Calculated properties

| Compound | Space group | Case | Functional | Remark | Result |
|---|---|---|---|---|---|
| alpha-quartz silica | P3221, #154 | vacancy–H defect pair (V_O–H_i), M_tot = 0 μ_B at q = +3, M_tot = 1 μ_B at q = +2 | HISS | one charge is never the lowest (negative U); the pair isn't bound at some charges; an unsure charge correction; such values missed their lab check | relaxation energy (charge +3, from the geometry of charge +2) 2.21 eV; Huang Rhys factor (charge +3, from the geometry of charge +2) 67; effective phonon energy (charge +3, along the +3/+2 configuration coordinate) 29 meV; relaxation energy (charge +2, from the geometry of charge +3) 2.64 eV; Huang Rhys factor (charge +2, from the geometry of charge +3) 64; effective phonon energy (charge +2, along the +3/+2 configuration coordinate) 37 meV |
| α-alumina | - | Ag replacing Al (AgAl), M_tot = 2 μ_B at q = 0, M_tot = 1 μ_B at q = -1 | DD-r2SCAN | such values missed their lab check | relaxation energy (charge 0, from the geometry of charge -1) 1.22 eV; Huang Rhys factor (charge 0, from the geometry of charge -1) 21; effective phonon energy (charge 0, along the 0/-1 configuration coordinate) 47 meV; relaxation energy (charge -1, from the geometry of charge 0) 1.30 eV; Huang Rhys factor (charge -1, from the geometry of charge 0) 23; effective phonon energy (charge -1, along the 0/-1 configuration coordinate) 46 meV |
| ordered Hf0.5Zr0.5O2 | Pc, #7 | Sc–H defect pair (Sc_Hf–H_i), M_tot = 0 μ_B at q = 0, M_tot = 1 μ_B at q = -1 | DD-r2SCAN | one charge is never the lowest (negative U); from an extrapolated curve; such values missed their lab check | relaxation energy (charge -1, from the geometry of charge 0) 0.94 eV; Huang Rhys factor (charge -1, from the geometry of charge 0) 18 |
| wurtzite GaN | P63mc | interstitial F next to interstitial H, net spin 0 μB at charge +2 and 1 μB at charge +1 | HISS | the same atoms are lower as another defect; a lower electronic state was found; it has rearranged away from the named sites; from an extrapolated curve; such values missed their lab check | relaxation energy (charge +1, from the geometry of charge +2) 4.78 eV |
| gallium arsenide | - | vacancy–H defect pair (V_As–H_i), magnetic moment 0 μB in charge state 0 and 1 μB in charge state -1, metastable configuration in charge states 0 and -1 | r2SCAN | one charge is never the lowest (negative U); such values missed their lab check | relaxation energy (charge 0, from the geometry of charge -1) 0.36 eV; Huang Rhys factor (charge 0, from the geometry of charge -1) 31; effective phonon energy (charge 0, along the 0/-1 configuration coordinate) 11 meV; effective phonon energy (charge -1, along the 0/-1 configuration coordinate) 12 meV; emission width at 0 K (hole capture at charge -1) 0.12 eV |
| zinc oxide | - | N–vacancy defect pair (NO–VZn), spin magnetic moments of 2 and 1 μB in charge states +1 and 0, respectively, metastable in charge state +1 | r2SCAN | one charge is never the lowest (negative U); from an extrapolated curve; such values missed their lab check | relaxation energy (charge 0, from the geometry of charge +1) 1.24 eV; Huang Rhys factor (charge 0, from the geometry of charge +1) 37 |
| BN | F-43m | B on N's site, net spin 1 μB at charge -1 and 0 μB at charge -2 | HISS | such values missed their lab check | relaxation energy (charge -1, from the geometry of charge -2) 0.82 eV; Huang Rhys factor (charge -1, from the geometry of charge -2) 6.4; effective phonon energy (charge -1, along the -1/-2 configuration coordinate) 122 meV; relaxation energy (charge -2, from the geometry of charge -1) 0.85 eV; Huang Rhys factor (charge -2, from the geometry of charge -1) 6.2; effective phonon energy (charge -2, along the -1/-2 configuration coordinate) 133 meV |
| 4H-silicon carbide | P63mc, #186 | Cl–H defect pair (Cl_C–H_i), C_k site, net magnetic moment 0 μB when the charge is +2 and 1 μB when it is +1 | HSE06 | such values missed their lab check | relaxation energy (charge +2, from the geometry of charge +1) 0.68 eV; Huang Rhys factor (charge +2, from the geometry of charge +1) 13; effective phonon energy (charge +2, along the +2/+1 configuration coordinate) 48 meV; relaxation energy (charge +1, from the geometry of charge +2) 0.37 eV; Huang Rhys factor (charge +1, from the geometry of charge +2) 7.6; effective phonon energy (charge +1, along the +2/+1 configuration coordinate) 41 meV |